Simulation summary

Task: estimate the r²SCAN result for sodalite-type Li4Ga3Si3O12Cl (T = 600 K).
Answer: lattice thermal conductivity 3.7 W/(m K), isotopically pure lattice thermal conductivity 3.7 W/(m K), κL at 100 nm grain size 2.6 W/(m K), lattice thermal diffusivity 1.3 mm²/s, CV 2.76 MJ/(m³ K) and heat-capacity-weighted anharmonic linewidth (% of frequency) 4.2

Q: What does r2SCAN+U give for CaVP2O7 (P-1, No. 2) (T = 300 K)?
A: The lattice thermal conductivity is 3.0 W/(m K), the isotopically pure lattice thermal conductivity is 3.0 W/(m K), the κL at 100 nm grain size is 2.5 W/(m K), the lattice thermal diffusivity is 1.3 mm²/s, the CV is 2.34 MJ/(m³ K) and the heat-capacity-weighted anharmonic linewidth (% of frequency) is 2.4.